Formula & Space group & System & Functional & Remark & CO adsorption energy (RPBE) [eV] \\
\hline
Ge1 Pt2 & I4/mmm & - & RPBE & −1.33 eV on another face & -0.82 \\
AlTi7N8 & Fm-3m & (100) surface & RPBE & - & -0.58 \\
As1 Se2 Si1 Zr2 (011) surface & Pmmm & - & RPBE & - & -0.68 \\
B4 Pd7 (100) surface & P2$_1$/c & slab: large & RPBE & - & -0.95 \\
N1 Ta1 Zr1 (001) surface & P4/mmm & - & RPBE & - & -0.56 \\
Ge1 Lu1 Ni1 (101) surface & Pnma & - & RPBE & - & -1.59 \\
Cd1 N1 Ti2 (0001) surface & P6$_3$/mmc & - & RPBE & - & -2.36 \\
Li1 Sc2 Te4 (001) surface & C2/m & - & RPBE & - & -0.28 \\
Co2 Ga1 Ge1 (100) surface & P2$_1$ & - & RPBE & - & -1.82 \\
Ni1 Zn3 (0001) surface & P6$_3$/mmc & slab: large & RPBE & relaxed again to a volume 8% larger than its try's & -1.20 \\
Ag14 Ca2 Pd3 & R$\bar{3}$m & - & RPBE & −0.87 eV on another face & -1.17 \\
Ag3 Mn1 Sn4 (10$\bar{1}$0) surface & P$\bar{3}$m1 & - & RPBE & - & -0.59 \\